Formula & System & Functional & Remark & Result \\
\hline
silver incorporated substitutionally at one site in the highest atomic plane of the stepped rhodium (211) surface & - & r²SCAN+rVV10 on rescaled rev-vdW-DF2 geometries & the same calculation in rev-vdW-DF2 missed its lab check on pure metals; the slab may have a lower magnetic state & substitution energy (Ag taken from solid Ag, Rh returned to solid Rh) -0.41 eV; segregation energy (from the like site 4.5 Å deep, negative if this site is favored) -1.59 eV \\
Si in place of one Ru atom 3.0 Å below the Ru(10-10) surface & - & rev-vdW-DF2 & this method missed its lab check on pure metals & substitution energy (Si taken from solid Si, Ru returned to solid Ru) -0.19 eV; segregation energy (from the like site 4.6 Å deep, negative if this site is favored) 0.10 eV \\
Zn in place of one Ni atom 1.7 Å below the Ni/Si-terminated NiSi(111) surface & axes b < a < c & BEEF-vdW on rescaled rev-vdW-DF2 geometries & the same calculation in rev-vdW-DF2 missed its lab check on pure metals; metastable, as the impurity lies lower away from the site & substitution energy (Zn taken from solid Zn, Ni returned to ferromagnetic solid Ni) 1.69 eV; segregation energy (from the like site 4.0 Å deep, negative if this site is favored) -0.32 eV \\
Ga in place of one Si atom in the top plane of the Si-terminated hexagonal MoSi2(10-11) surface & - & BEEF-vdW on rescaled rev-vdW-DF2 geometries & the same calculation in rev-vdW-DF2 missed its lab check on pure metals & substitution energy (Ga taken from gaseous GaH3 minus 3/2 H2, Si returned to solid Si) -1.39 eV; segregation energy (from the like site 4.5 Å deep, negative if this site is favored) -0.63 eV \\
S substituting for one Si atom at a depth of 0.6 Å in Si-terminated C54 TiSi$_2$(111) & lattice parameters a < b < c & rev-vdW-DF2 & this method missed its lab check on pure metals; the clean surface is partly reconstructed & substitution energy (S taken from gaseous H2S minus H2, Si returned to solid Si) -1.33 eV; segregation energy (from the like site 4.4 Å deep, negative if this site is favored) -1.19 eV \\
substitutional Br atom in the top layer of Mo(110) & optimized geometry has Br off its nominal site & rev-vdW-DF2 & this method missed its lab check on pure metals & substitution energy (Br taken from gaseous HBr minus ½ H2, Mo returned to solid Mo) -1.32 eV; segregation energy (from the like site 4.4 Å deep, negative if this site is favored) -4.64 eV \\